With r²SCAN+rVV10, we obtain for the etch step (*O)Si(CH3)3 + HCl(g) + H2O(g) → (*O)SiCl(CH3)2 + CH4(g) + H2O(g) (HCl replacing CH3, with H2O as the proton's relay) on α-cristobalite SiO2(101) with surface densities of 2.4 × 10^14 cm⁻² OSiMe3 and 2.4 × 10^14 cm⁻² OH (1.63 nm² supercell) a lower limit of the imaginary vibrational frequency at the transition state of 578 cm^-1.

With r²SCAN+rVV10, we obtain for the etch step (*Si)SiHCl2 + HF(g) + H2O(g) → *SiH + H2O(g) + SiHCl2F(g) (HF breaking the last Si-Si back bond, with H2O as the proton's relay) on Si(111) with a single hydrogen atom chemisorbed on each first-layer silicon atom (cell area 1.15 nm²) a lower limit of the transition-state imaginary vibrational frequency of 694 cm^-1.

Calculations on the etch step (*Ge)(*GeH)2GeH + HF(g) + HF(g) → (*Ge)(*GeH)2GeF + HF(g) + H2(g) (HF replacing H, with a second HF as the proton's relay) on Ge(110) with a single hydrogen atom chemisorbed on each first-layer germanium atom (cell area 1.36 nm²) with r²SCAN+rVV10 yield a lower limit of the transition-state imaginary vibrational frequency of 746 cm^-1.

Calculations on the etch step (*N)3Si(NH2) + HCl(g) → (*N)3SiCl + NH3(g) (HCl replacing NH2) on NH2/NH-terminated a-Si3N4 (4.3 NH2 nm⁻², 4.3 NH nm⁻²) (Si site, reactant r(Si-N) = 1.72, 1.75, 1.77, 1.77 Å, rupture of the 1.72 Å bond, A_cell = 1.16 nm²) with r²SCAN+rVV10 (remark: one patch of a glass that a learned potential made; one site of one small amorphous model; the saddle covers only a later part of the step; the surface is metastable, as it has a lower form; so low a frequency is only rough) yield a lower limit of the transition-state imaginary vibrational frequency of 186 cm^-1.